DFT results

compound; system; theory; remark; Al···O separation of the attacked centre and the leaving atom [Å]; internuclear distance r between the target aluminum and the molecule's hydrogen atom that attacks it [Å]; H–H separation between the attacking and transferring atoms of the molecule [Å]; O···H distance (leaving atom to transferred atom) [Å]
Al2O3 with an amorphous structure; reaction Al-O + H2 → Al-H + H-O of one molecule with one Al-O bond, at one 1.83 Å bond picked for a low transition state and for a low product, with the attacked Al bonded to 5 O, and the leaving O to 3 Al at angles of 118° and 148° to the bond, with the molecule beside it, before it reacts; r2SCAN+rVV10; "a learned potential made the glass; other bonds change too"; 3.07; 2.17; 0.76; 2.32